{"formula": "antipolar orthorhombic ZrO2 (Pbca) with 3.12 cat.% Al, 3.12 cat.% Ga and charge-compensating oxygen vacancies (1.56% of O sites)", "case": "σ = 0, single SQS configuration, Zr30AlGaO63", "xc": "HSE06 on r2SCAN+rVV10 geometries", "remark": "not checked against measurements", "energy relative to the polar o-phase (Pca2_1) [meV per formula unit]": 11.2}
{"formula": "monoclinic (P21/c) ZrO2 with Mg on 3.12% of the cation sites and compensating vacancies on 1.56% of the O sites", "case": "stress-free, one quasi-random Zr31MgO63 cell", "xc": "DFT (LDA)", "remark": "not checked against measurements", "energy relative to the polar o-phase (Pca2_1) [meV per formula unit]": -38.1}
{"formula": "tetragonal (P42/nmc) Hf0.5Zr0.5O2 doped with Al on 6.25% of the cation sites, with compensating vacancies on 1.56% and uncompensated vacancies on 1.56% of the O sites", "case": "σ = 0, single SQS configuration, Hf15Zr15Al2O62", "xc": "DFT (r2SCAN)", "remark": "the same calculation in r2SCAN+rVV10 missed its lab check; the tetragonal cell has distorted in this method", "energy relative to the polar o-phase (Pca2_1) [meV per formula unit]": 22.3}
{"formula": "Sr-substituted m-phase Hf0.5Zr0.5O2 (P21/c) with a Sr cation fraction of 9.38% and a compensating O-vacancy fraction of 4.69%", "case": "σ = 0, single SQS configuration, Zr15Hf14Sr3O61", "xc": "DFT-PBEsol", "remark": "not checked against measurements", "energy relative to the polar o-phase (Pca2_1) [meV per formula unit]": -28.1}
{"formula": "tetragonal ZrO2 (P42/nmc) whose cation sites are 12.5% Al and 6.25% Si and whose O sites are 3.12% vacant for charge compensation", "case": "σ = 0, single SQS configuration, Zr26Al4Si2O62", "xc": "DFT-PBEsol", "remark": "the same calculation in r2SCAN+rVV10 missed its lab check; the polar phase is strongly distorted", "energy relative to the polar o-phase (Pca2_1) [meV per formula unit]": -118.3}
{"formula": "tetragonal P42/nmc ZrO2 with Y and Ta substituting 6.25% and 6.25% of the cations, respectively", "case": "σ = 0, single SQS configuration, Zr28Y2Ta2O64", "xc": "r2SCAN+rVV10", "remark": "this method missed its lab check", "energy relative to the polar o-phase (Pca2_1) [meV per formula unit]": 16.9}
{"formula": "antipolar orthorhombic (Pbca) HfO2 with La on 12.5% of the cation sites and F on 6.25% of the anion sites", "case": "stress-free, one quasi-random Hf28La4O60F4 cell", "xc": "DFT (LDA)", "remark": "not checked against measurements", "energy relative to the polar o-phase (Pca2_1) [meV per formula unit]": -7.2}
{"formula": "Bi-substituted m-phase Hf0.5Zr0.5O2 (P21/c) with a Bi cation fraction of 12.5% and a compensating O-vacancy fraction of 3.12%", "case": "σ = 0, single SQS configuration, Hf14Zr14Bi4O62", "xc": "DFT (r2SCAN)", "remark": "not checked against measurements", "energy relative to the polar o-phase (Pca2_1) [meV per formula unit]": -24.2}
{"formula": "Te-doped monoclinic Hf0.5Zr0.5O2 (P21/c) with 6.25% of cation sites substituted", "case": "σ = 0, single SQS configuration, Hf15Zr15Te2O64", "xc": "r2SCAN+rVV10", "remark": "not checked against measurements", "energy relative to the polar o-phase (Pca2_1) [meV per formula unit]": -38.7}
{"formula": "tetragonal P42/nmc ZrO2 with Gd and Ta substituting 12.5% and 12.5% of the cations, respectively", "case": "σ = 0, single SQS configuration, Zr24Gd4Ta4O64", "xc": "DFT (LDA)", "remark": "the same calculation in r2SCAN+rVV10 missed its lab check", "energy relative to the polar o-phase (Pca2_1) [meV per formula unit]": -26.4}
{"formula": "tetragonal (P42/nmc) HfO2 with Si on 6.25% of the cation sites, the dopants occupying adjacent cation planes in turn, normal to the c axis of the polar phase", "case": "Hf30Si2O64 supercell, cell shape and volume relaxed to zero stress", "xc": "DFT-PBEsol", "remark": "the same calculation in r2SCAN+rVV10 missed its lab check; the tetragonal cell is distorted, and is tetragonal only on average", "energy relative to the polar o-phase (Pca2_1) [meV per formula unit]": -9.1}
{"formula": "antipolar orthorhombic (Pbca) HfO2 with Dy on 18.8% of the cation sites and compensating vacancies on 4.69% of the O sites", "case": "stress-free, one quasi-random Hf26Dy6O61 cell", "xc": "DFT-PBEsol", "remark": "not checked against measurements; the polar phase is strongly distorted; a more distorted form of the stress-free antipolar phase is lower", "energy relative to the polar o-phase (Pca2_1) [meV per formula unit]": 4.2}
{"formula": "tetragonal (P42/nmc) ZrO2 with Ge on 12.5% of the cation sites, with the dopants clustered on neighbouring sites", "case": "stress-free, Zr28Ge4O64 cell", "xc": "DFT (r2SCAN)", "remark": "the same calculation in r2SCAN+rVV10 missed its lab check", "energy relative to the polar o-phase (Pca2_1) [meV per formula unit]": -2.9}
{"formula": "antipolar orthorhombic Hf0.5Zr0.5O2 (Pbca) with 6.25 cat.% Gd, 6.25 cat.% Ga and charge-compensating oxygen vacancies (3.12% of O sites)", "case": "σ = 0, single SQS configuration, Hf14Zr14Gd2Ga2O62", "xc": "DFT (r2SCAN)", "remark": "not checked against measurements", "energy relative to the polar o-phase (Pca2_1) [meV per formula unit]": 2.2}
{"formula": "tetragonal P42/nmc HfO2 with Gd and Nb substituting 12.5% and 12.5% of the cations, respectively", "case": "σ = 0, single SQS configuration, Hf24Gd4Nb4O64", "xc": "HSE06 on r2SCAN+rVV10 geometries", "remark": "the same calculation in r2SCAN+rVV10 missed its lab check", "energy relative to the polar o-phase (Pca2_1) [meV per formula unit]": -8.5}
{"formula": "monoclinic P21/c phase of ZrO2 with 6.25 cat.% Si and an uncompensated O-vacancy site fraction of 1.56%", "case": "σ = 0, single SQS configuration, Zr30Si2O63", "xc": "DFT-PBEsol", "remark": "not checked against measurements", "energy relative to the polar o-phase (Pca2_1) [meV per formula unit]": -42.4}